Bi2YSbTe6 [Pm] was studied in r2SCAN+rVV10, where its E_form equals -0.57 eV/atom.

Within r2SCAN+U, NaFe5O8 (sodium iron oxide) [P-3c1] is found to have an E_form of -1.70 eV/atom.

Within r2SCAN, Fe4CoPd6Pt7 [Amm2] is found to have an E_form of -0.23 eV/atom.

HfLaSbO6 [C2] was studied in r2SCAN+rVV10, where its E_form equals -3.00 eV/atom.